DFT results

## In6P4AsSb (C2), neutral In interstitial, 36-atom cell, from the pure elements
GGA-PBEsol results
remark: doubtful
defect formation energy: 2.41 eV

## ordered Sr0.5Ca0.5Ga2 (F-43m, cubic), V_Sr× defect, relative to the pure elements, supercell of 48 atoms
HSE results
remark: doubtful: it includes the strain energy of another functional's geometry
defect formation energy: 1.49 eV

## Sr5InGa5 (P-6m2, hexagonal), V_Ga× defect (4-fold site), relative to the pure elements, supercell of 33 atoms
GGA-PBEsol results
defect formation energy: 1.46 eV

## SrPtGa6 (P4/mmm), neutral Ga-on-Pt antisite, 32-atom cell, from the pure elements
HSE results
remark: doubtful: it includes the strain energy of another functional's geometry
defect formation energy: 2.28 eV

## Zr2Cu2Ga3 (P21/m, monoclinic), Cu_Ga× defect (3-fold site), relative to the pure elements, supercell of 28 atoms
r2SCAN+D3(BJ)-ATM results
defect formation energy: 1.35 eV

## ScAgZn2 (Fm-3m, cubic), Sc_Ag× defect, relative to the pure elements, supercell of 32 atoms
r2SCAN+SOC results
defect formation energy: 0.02 eV

## LuScZrO5 (Cmc21, orthorhombic), V_Sc× defect, relative to the pure elements, supercell of 32 atoms
r2SCAN+D3(BJ) results
remark: doubtful: it includes the strain energy of another functional's geometry
defect formation energy: 14.69 eV

## HgZn3S3Te (Cm), neutral Hg vacancy, 32-atom cell, from the pure elements
r2SCAN+D3(BJ) results
remark: doubtful
defect formation energy: 0.39 eV

## TiHf2NbO8 (P1, triclinic), Hf_i× defect, relative to the pure elements, supercell of 36 atoms
OFR2 results
remark: doubtful: it includes the strain energy of another functional's geometry
defect formation energy: 1.66 eV

## ordered Sn0.1875Ge0.8125 (Cm, monoclinic), V_Ge× defect (site 6 of 13), supercell size: 48 atoms, chemical potential limit: Ge-rich
HSE results
remark: doubtful: it includes the strain energy of another functional's geometry
defect formation energy: 2.42 eV

## Sc6MnAs2 (P-62m, hexagonal), H_i× defect, relative to the pure elements, supercell of 27 atoms
r²SCAN results
defect formation energy: -0.68 eV

## V3Pd4 (P6/mmm), neutral O interstitial, 28-atom cell, Pd-rich
GGA-PBEsol results
defect formation energy: -1.88 eV

## antifluorite Mg2Ge (Fm-3m, cubic), Mg_Ge× defect, supercell size: 24 atoms, chemical potential limit: Ge-rich
DFT-LDA results
defect formation energy: 3.33 eV

## Hf4O (R-3, rhombohedral), N_i× defect, supercell size: 30 atoms, chemical potential limit: O-rich
SevenNet-0 (machine-learned potential) results
defect formation energy: -3.38 eV

## CoNi3Cu4 (Cmm2), neutral Co vacancy, 32-atom cell, from the pure elements
r²SCAN results
defect formation energy: 0.94 eV

## Ru2NiCuAl2 (P4mm, tetragonal), V_Ru× defect (next to 8 Al, 1 Ni and 5 Ru), relative to the pure elements, supercell of 24 atoms
GGA-PBEsol results
defect formation energy: 1.24 eV

## HfZrPtTe6 (P3m1, trigonal), V_Zr× defect, relative to the pure elements, supercell of 36 atoms
MS0 results
remark: doubtful: it includes the strain energy of another functional's geometry
defect formation energy: 4.45 eV

## Cs2HgClBr3 (Immm), neutral Hg interstitial, 35-atom cell, from the pure elements
optPBE-vdW results
remark: doubtful: it includes the strain energy of another functional's geometry
defect formation energy: 0.48 eV

## SrAgVO4 (P21/m), neutral Ag vacancy, 28-atom cell, from the pure elements
rMS-RPBEl results
remark: doubtful: it includes the strain energy of another functional's geometry
defect formation energy: 0.28 eV

## HfTaSnSe6 (Cm, monoclinic), H_i× defect, relative to the pure elements, supercell of 27 atoms
BEEF-vdW results
remark: doubtful: it includes the strain energy of another functional's geometry
defect formation energy: 0.59 eV

## Hf2TaSe6, Hf_Ta× defect in a sheet, relative to the pure elements, supercell of 36 atoms
HSE results
remark: doubtful: it includes the strain energy of another functional's geometry
defect formation energy: -2.12 eV

## L12 Fe3Ni, V_Fe× defect, supercell size: 32 atoms, chemical potential limit: Ni-rich
GGA-PBEsol results
defect formation energy: 2.03 eV

## ZrSSe (P2/m, monoclinic), S_Se× defect, relative to the pure elements, supercell of 24 atoms
HSE06+D3(BJ) results
remark: doubtful: it includes the strain energy of another functional's geometry
defect formation energy: -0.43 eV

## Hf2Mn3Ge (R-3m, rhombohedral), V_Hf× defect, relative to the pure elements, supercell of 24 atoms
GGA-PBEsol results
defect formation energy: 3.57 eV

## Pd5CuAs (P4/mmm, tetragonal), Cu_Pd× defect (12-fold site), relative to the pure elements, supercell of 28 atoms
r2SCAN+SOC results
remark: doubtful: it includes the strain energy of another functional's geometry
defect formation energy: 0.06 eV

## rhabdophane-type LaPO4, O_i× defect, relative to the pure elements, supercell of 36 atoms
GGA-PBEsol results
defect formation energy: 1.70 eV

## SrPtAl6 (P4/mmm, tetragonal), Sr_i× defect, relative to the pure elements, supercell of 32 atoms
r²SCAN results
defect formation energy: 2.86 eV

## V7Rh (Im-3m, cubic), v_V× defect (next to 2 Rh and 6 V), supercell size: 32 atoms, chemical potential limit: Rh-rich
HSE results
remark: doubtful: it includes the strain energy of another functional's geometry
defect formation energy: 2.68 eV

## WTi5C4Si2 (P3m1, trigonal), V_Ti× defect (site 5 of 5), relative to the pure elements, supercell of 48 atoms
AM05 results
remark: doubtful: it includes the strain energy of another functional's geometry
defect formation energy: 6.98 eV

## Ga7P3As4 (R3m), neutral As-on-Ga antisite (site 1 of 7), 42-atom cell, from the pure elements
r2SCAN+D4 results
remark: doubtful: it includes the strain energy of another functional's geometry
defect formation energy: 2.54 eV

## HfPtTe4 (P-3m1), neutral Hf-on-Te antisite (next to 3 Hf), 24-atom cell, from the pure elements
rVV10 results
defect formation energy: 3.76 eV

## CaRu2BGe2 (P4/mmm, tetragonal), Ca_Ru× defect, relative to the pure elements, supercell of 24 atoms
GGA-PBEsol results
defect formation energy: 2.63 eV